HSE06 + spin-orbit coupling run on ordered CdTe₀.₅S₀.₅ (space group P4̄m2, #115), conduction electrons finished: thermoelectric power (TEP) at 600 K with doping of 1e+18 per cubic centimetre = -328 μV K⁻¹, thermoelectric power (TEP) at 600 K with doping of 1e+19 per cubic centimetre = -150 μV K⁻¹, thermoelectric power (TEP) at 600 K with doping of 1e+20 per cubic centimetre = -48 μV K⁻¹
HSE06 + spin-orbit coupling run on Sr₃Al₃N₅ (space group P1̄, #2), p-type carriers finished: thermoelectric power (TEP) at 600 K with doping of 1e+18 per cubic centimetre = 734 μV K⁻¹, thermoelectric power (TEP) at 600 K with doping of 1e+19 per cubic centimetre = 535 μV K⁻¹, thermoelectric power (TEP) at 600 K with doping of 1e+20 per cubic centimetre = 337 μV K⁻¹, thermoelectric power (TEP) at 600 K with doping of 1e+21 per cubic centimetre = 137 μV K⁻¹
r2SCAN + spin-orbit coupling run on dysprosium oxide fluoride (space group R3̄m, #166), conduction electrons finished: thermoelectric power (TEP) at 600 K with doping of 1e+18 per cubic centimetre = -720 μV K⁻¹, thermoelectric power (TEP) at 600 K with doping of 1e+19 per cubic centimetre = -522 μV K⁻¹, thermoelectric power (TEP) at 600 K with doping of 1e+20 per cubic centimetre = -324 μV K⁻¹, thermoelectric power (TEP) at 600 K with doping of 1e+21 per cubic centimetre = -129 μV K⁻¹
HSE06 + spin-orbit coupling run on Ba₃YRhO₆ (space group R3̄c, #167), p-type carriers (remark: The holes are so heavy that they may hop rather than move in bands, which the calculation assumes) finished: thermoelectric power (TEP) at 600 K with doping of 1e+18 per cubic centimetre = 806 μV K⁻¹, thermoelectric power (TEP) at 600 K with doping of 1e+19 per cubic centimetre = 608 μV K⁻¹, thermoelectric power (TEP) at 600 K with doping of 1e+20 per cubic centimetre = 410 μV K⁻¹, thermoelectric power (TEP) at 600 K with doping of 1e+21 per cubic centimetre = 214 μV K⁻¹
r2SCAN + spin-orbit coupling run on post-aragonite barium carbonate, p-type carriers finished: thermoelectric power (TEP) at 600 K with doping of 1e+18 per cubic centimetre = 758 μV K⁻¹, thermoelectric power (TEP) at 600 K with doping of 1e+19 per cubic centimetre = 560 μV K⁻¹, thermoelectric power (TEP) at 600 K with doping of 1e+20 per cubic centimetre = 363 μV K⁻¹, thermoelectric power (TEP) at 600 K with doping of 1e+21 per cubic centimetre = 179 μV K⁻¹
HSE06 + spin-orbit coupling run on ZnCN2 (space group R-3m), electrons finished: thermoelectric power (TEP) at 600 K with doping of 1e+18 per cubic centimetre = -626 μV K⁻¹, thermoelectric power (TEP) at 600 K with doping of 1e+19 per cubic centimetre = -428 μV K⁻¹, thermoelectric power (TEP) at 600 K with doping of 1e+20 per cubic centimetre = -235 μV K⁻¹, thermoelectric power (TEP) at 600 K with doping of 1e+21 per cubic centimetre = -81 μV K⁻¹
HSE06 + spin-orbit coupling run on TaSbO₅ (space group C2/c, #15), conduction electrons finished: thermoelectric power (TEP) at 600 K with doping of 1e+18 per cubic centimetre = -604 μV K⁻¹, thermoelectric power (TEP) at 600 K with doping of 1e+19 per cubic centimetre = -406 μV K⁻¹, thermoelectric power (TEP) at 600 K with doping of 1e+20 per cubic centimetre = -217 μV K⁻¹, thermoelectric power (TEP) at 600 K with doping of 1e+21 per cubic centimetre = -83 μV K⁻¹
r2SCAN + spin-orbit coupling run on Au2HfTe3 (space group C2/m), electrons (remark: The undoped crystal's own electrons and holes change the coefficient by 10 μV/K or more up to 10¹⁹ per cm³ at 600 K and up to 10²⁰ at 900 K, and the second set's often at heavier doping and lower temperature too. Those values hang on the gap, and on giving electrons and holes the same relaxation time. r2SCAN usually makes a gap too narrow. HSE06 gives these bands a gap of 0.71 eV) finished: thermoelectric power (TEP) at 600 K with doping of 1e+18 per cubic centimetre = -161 μV K⁻¹, thermoelectric power (TEP) at 600 K with doping of 1e+19 per cubic centimetre = -412 μV K⁻¹, thermoelectric power (TEP) at 600 K with doping of 1e+20 per cubic centimetre = -274 μV K⁻¹, thermoelectric power (TEP) at 600 K with doping of 1e+21 per cubic centimetre = -93 μV K⁻¹